Calculated properties

MgCdSn$_{2}$As$_{4}$ (space group #82) | HISS | calculated smallest direct gap: 1.197 eV | hole mass (harmonic mean over directions): 0.181 m_e
lithium nitride (space group #221), -1.5% uniaxial strain along [001] | PBEsol | density: 1.022 g/cm³ | mean distance to the nearest neighbour: 1.914 Å | shortest distance from Li to its first shell of neighbours: 1.899 Å | longest distance from Li to its first shell of neighbours: 1.930 Å | mean transverse strain: 0.075 % [observed: unstrained Li3N (P6/mmm): density = 1.3 g/cm³]